First-principles data

## (010) Ag5In2Sn2 surface in No. 2, 20.3 Å film
HSE06 results
remark: doubtful: it includes the strain energy of another functional's geometry
surface formation energy: 0.51 J m-2